DFT results

Calculations on an O atom (neighbours Ga at 1.97 Å (which has 5 O), Zn at 2.01 Å (4 O), In at 2.06 Å (5 O), In at 2.27 Å (6 O); 3.12 Å from the defect) at interstitial H (charge -1; as H on metal; nearest metals Ga at 1.8 Å, In at 2.0 Å, Zn at 2.4 Å, In at 2.5 Å and Ga at 2.8 Å) in a-In–Ga–Zn–O with cation ratio In:Ga:Zn = 3:2:1 with r²SCAN (remark: such values missed their lab check; a learned potential made the glass; usually not the lowest form at this charge; includes a lasting rearrangement of the glass) yield a quadrupole coupling C_Q of ¹⁷O of -2.86 MHz and a field-gradient asymmetry η of 0.74. With rev-vdW-DF2, we obtain for CH2NCCH on the Al/Co-terminated (110) surface of CoAl a zero-point energy change on adsorption of 0.03 eV, a net Bader charge on the adsorbate of -1.60 e, a work function change on adsorption (one adsorbate per 0.91 nm²) of -0.24 eV and a highest harmonic wavenumber of the adsorbate of 2980 cm-1. With r2SCAN with semicore states, we obtain for a Ga atom (bonded to 5 O at 1.86 to 2.13 Å) in low-density amorphous InGaZnO4 (5.53 g/cm³) (defect-free, quenched sample 3) (remark: such values missed their lab check; a learned potential made the glass) a quadrupole coupling C_Q of ⁷¹Ga of 17.0 MHz. With DFT-LDA, we obtain for wurtzite AlN alloyed with Zn and Mo at 37.5% and 12.5% of the cation sites, respectively (stress-free, one quasi-random Al24Zn18Mo6N48 cell) (remark: the same calculation in HSE06 missed its lab check; only r2SCAN+rVV10 found the lowest electronic state; an electronic state is unsure) a calculated band gap (counting any defect levels) of 0.00 eV. Calculations on NiAl (CsCl prototype) with Ni-for-Al substitution at the asymmetric (3 -4 0)/(2 -11 10) CSL boundary (Σ75, 52.2°) (lowest arrangement found, 6.5 antisite atoms per nm²) with r2SCAN + Landauer transport (remark: this method missed its lab check on pure metals' clean boundaries; a lower structure may exist; may depend on the cell's size; may not be converged) yield a specific resistance of 0.878 fΩ m², a mean electron reflection probability (incident from the (3 -4 0) grain) of 47.3 %, a mean electron reflection probability (incident from the (2 -11 10) grain) of 47.7 % and a Landauer conductance per area of 0.5410 ×10¹⁵ S/m². Calculations on an unsupported (001) nanosheet comprising 6 cationic layers of orthorhombic Pca21-Hf0.5Zr0.5O2 (polar axis c, Hf and Zr in alternate planes, 1×2 cell, with 2 × (OH⁻ added on the positive face and H⁺ added on the negative face), doped with 2 N for O and 1 O vacancy per 53 Å² cell, dopants in the outermost cation layer at the polarization's positive face) with PBEsol on r2SCAN+rVV10 geometries (remark: not checked against measurements; includes a lasting rearrangement of the host; sensitive to the arrangement of H) yield a change on doping in the vacuum-level step (polarization's positive face minus polarization's negative face) of 0.32 eV. With r2SCAN on r2SCAN+rVV10 geometries, we obtain for the adsorbed product of the step O-SiH2(NEt2)* + H → O-SiH2* + HNEt2 (earlier: SiH2(NEt2)2 binds at O-H and loses NEt2 as HNEt2) on α-cristobalite SiO2(101) with 4.9 single silanols per nm² (coverage 0.61 per nm²) (remark: the product may have lower forms) a shift of the vacuum level by the adsorbate (relative to the adsorbate-free surface) of -0.17 eV. With CCSD(T)//ωB97X-D3(BJ), we obtain for the gas-phase dissociation AlMe(OAc) → AlMe + OAc (remark: not checked against measurements) a bond dissociation energy at 0 K of 4.23 eV. With LC-ωPBE-D3(BJ)/SMD//B3LYP-D4, we obtain for the aqueous cleavage of the Si-N bond of SiCl(OH)2-NHSiH3 (a cluster model of nitride with leftover Cl) by acid hydrolysis with H3O⁺ (3 further explicit waters, etchant at 1 mol/L, associative path) (remark: this method missed its lab check; ωB97M-V's Si-N barriers are far below those from measured etch rates) a Gibbs energy barrier at 25 °C (largest rise from the reactants or any minimum reached first) of 57.4 kJ/mol and a log10 of the Eyring rate per bond in s⁻¹ (25 °C, 1 mol/L of etchant) of 2.7. With harmonic transition-state theory on r2SCAN+rVV10//rev-vdW-DF2, we obtain for breakdown of CCCCC already adsorbed on Al/Ir-terminated IrAl(110) into CCC* and C2* (remark: the same calculation in rev-vdW-DF2 missed its lab check on barriers) a log10 of the forward rate constant in s⁻¹ (200 °C) of -0.3, a log10 of the forward rate constant in s⁻¹ (300 °C) of 1.9, a log10 of the forward rate constant in s⁻¹ (400 °C) of 3.4 and a log10 of the backward rate constant in s⁻¹ (300 °C, per site at unit coverages) of 0.1. With r²SCAN, we obtain for gadolinium-doped wurtzite GaN (8.33% of cation sites) ((0001) film at +2% biaxial strain, one quasi-random Ga44Gd4N48 cell) (remark: the same calculation in r2SCAN+rVV10 missed its lab check) an optical permittivity perpendicular to c of 5.81 and an optical permittivity along c of 5.82. Calculations on gaseous Si(tBu)F2 (name: (tert-butyl)difluorosilicon) with r2SCAN-D4//ωB97X-D3(BJ) (remark: not checked against measurements) yield a vertical ionization energy of 8.33 eV, an adiabatic ionization energy of 7.39 eV, a vertical electron affinity of 0.85 eV and an anion vertical detachment energy of 2.03 eV. Calculations on the reaction AlH(CH3)2* + RhCl(CO)2* → AlH(CH3)2Cl* + Rh(CO)2* on Al/Rh-terminated RhAl(110) with harmonic transition-state theory on RPBE//rev-vdW-DF2 (remark: a bond is so stretched that an adsorbate may be little more than its pieces; the barrier may be far too high, as the path may not begin at the reactant's lowest pose) yield a log10 of the forward rate constant in s⁻¹ (200 °C, per site at unit coverages) of 9.2, a log10 of the forward rate constant in s⁻¹ (300 °C, per site at unit coverages) of 9.9, a log10 of the forward rate constant in s⁻¹ (400 °C, per site at unit coverages) of 10.4 and a log10 of the backward rate constant in s⁻¹ (300 °C, per site at unit coverages) of 4.4. Calculations on Si3Ge (P-4m2) with Sn on 1.56% of the Ge sites (1.9×10²⁰ cm⁻³) (ordered alloy, periodic array of neutral dopants, at the undoped r2SCAN lattice, no spin-orbit coupling) with r²SCAN (remark: not checked against measurements) yield a band velocity relative to the undoped band's (corrected for the array's band folding, conduction band, at the level that one electron per dopant would reach) of 1, a spectral weight kept by the unfolded band (conduction band, at the level that one electron per dopant would reach) of 100 %, a share of the band on Sn (conduction band, at the level that one electron per dopant would reach) of 0.7 % and a share of the band on the replaced atom before doping (conduction band, at the level that one electron per dopant would reach) of 0.6 %. With ωB97M-V//ωB97X-D3(BJ), we obtain for gaseous ZnH(NEtMe) (name: (ethylmethylamido)hydridozinc) (remark: not checked against measurements) a vertical ionization energy of 7.65 eV and an adiabatic ionization energy of 7.44 eV. Calculations on oxygen interstitial defect in amorphous In-Ga-Zn oxide of metal composition In:Ga:Zn = 5:1:3 (at a site where it rests at charge 0 as a peroxide ion, with O bonded to Zn at 2.03 Å, In at 2.18 Å, In at 2.65 Å, and O bonded to In at 2.10 Å, In at 2.16 Å) with HSE06 (relaxed in HSE06) (remark: a learned potential made the glass; not checked against measurements, and a related check on crystals missed; one site in one model) yield a transition level below conduction band (0/-1) of 0.47 eV, a transition level below conduction band (-1/-2) of 0.90 eV, a transition level above valence band (0/-2) of 1.63 eV, a transition level above valence band (0/-1) of 1.85 eV and a transition level above valence band (-1/-2) of 1.42 eV.